DFT (r2SCAN) run on Zn3BeSe4 [P-43m], at 600 K finished: frequency below which heat is carried in 100 nm grains (50%) = 62 cm-1, frequency below which heat is carried in 100 nm grains (90%) = 112 cm-1
r²SCAN+rVV10 run on o-SiP finished: highest phonon frequency = 553 cm-1, mean phonon frequency = 324 cm-1, Debye temperature of the mean phonon frequency = 621 K, widest phonon gap = 23 cm-1, zero point energy = 60.2 meV/atom, isochoric specific heat at 298 K = 0.676 J/(g K)
r²SCAN+rVV10 run on Rb₂CuTaSe₄ [Fddd, no. 70], 300 K finished: frequency below which heat is carried (50%) = 28 cm-1, frequency below which heat is carried (90%) = 74 cm-1
DFT (r2SCAN) run on Cs4K2CuSi2O8 [P42/mnm] finished: rms displacement along one axis at 0 K (Cs) = 0.047 Å, rms displacement along one axis at 0 K (K) = 0.059 Å, rms displacement along one axis at 0 K (Cu) = 0.045 Å, rms displacement along one axis at 0 K (Si) = 0.046 Å, rms displacement along one axis at 0 K (O) = 0.067 Å
DFT (r2SCAN) run on CsBrO₃ [R3m, no. 160] finished: strongest infrared line = 776 cm-1, strongest infrared line's intensity = 995 km/mol, total infrared intensity = 1363 km/mol, highest polar longitudinal frequency = 832 cm-1
r²SCAN+rVV10 run on Cu(IO₃)₂·2H₂O [P2₁/c, no. 14] (remark: without LO-TO splitting) finished: highest zone-center phonon = 3206 cm-1
HSE06 + SOC run on Ag₂ZnSiTe₄ [I4̄2m, no. 121], electrons finished: Seebeck coefficient at 300 K (doping 1e+18 per cm³) = -247 μV/K, Seebeck coefficient at 300 K (doping 1e+19 per cm³) = -130 μV/K, Seebeck coefficient at 300 K (doping 1e+20 per cm³) = -65 μV/K
hybrid DFT (HSE06) run on Ca2InN [Cmcm], In 3d5/2 core level finished: binding energy from the Fermi level = 440.93 eV
r²SCAN and HSE06 run on Ca₂CuF₈ [C2/m, no. 12] finished: static dielectric constant = 7
DFT (r2SCAN) run on BaSc₂Si₃O₁₀ [P2₁/m, no. 11] finished: highest phonon frequency = 1099 cm-1, highest longitudinal phonon frequency at gamma = 1099 cm-1, mean phonon frequency = 461 cm-1, Debye temperature of the mean phonon frequency = 884 K, widest phonon gap = 106 cm-1, zero point energy = 85.7 meV/atom
DFT (r2SCAN) run on Gd2Mo3O12 [C2/c], at 300 K finished: frequency below which heat is carried in 100 nm grains (50%) = 69 cm-1, frequency below which heat is carried in 100 nm grains (90%) = 454 cm-1
DFT (r2SCAN) run on Sr₃GdRhO₆ [R3̄c, no. 167], 300 K finished: cubic forces at classical thermal displacements percent of harmonic = 15, four phonon percent of heat carrying phonons scattering = 5, tunnelling percent of conductivity = 8
r²SCAN+rVV10 and r²SCAN run on MgCdTe₂ [P4̄m2, no. 115] finished: strongest Raman line = 126 cm-1, strongest Raman line percent of area = 89, strongest Raman line efficiency = 130 ×10⁻⁹ per cm per sr, total Raman efficiency = 150 ×10⁻⁹ per cm per sr, mean electronic permittivity = 6.05
DFT (r2SCAN) run on kröhnkite-type Na₂Cd(SeO₄)₂·2H₂O finished: rms displacement at 298 K (Na, a) = 0.142 Å, rms displacement at 298 K (Na, b) = 0.158 Å, rms displacement at 298 K (Na, c) = 0.173 Å, rms displacement at 298 K (Cd, a) = 0.111 Å, rms displacement at 298 K (Cd, b) = 0.124 Å, rms displacement at 298 K (Cd, c) = 0.114 Å
DFT (PBEsol) run on MnFeCo₂ [P4/mmm, no. 123] finished: plasma energy (carriers by spin, majority) = 4.0 eV, states at Fermi level (carriers by spin, majority) = 0.37 per eV per atom, electron phonon coupling lambda (carriers by spin, majority) = 0.15, transport electron phonon coupling (carriers by spin, majority) = 0.16, plasma energy (carriers by spin, minority) = 2.1 eV, states at Fermi level (carriers by spin, minority) = 0.11 per eV per atom
HSE06 + SOC run on GaTaO4 [Cmmm], holes finished: highest power factor over relaxation time (300 K) = 5.3 ×10¹⁰ W/(m K² s), highest power factor over relaxation time (600 K) = 16 ×10¹⁰ W/(m K² s), highest power factor over relaxation time (900 K) = 36 ×10¹⁰ W/(m K² s)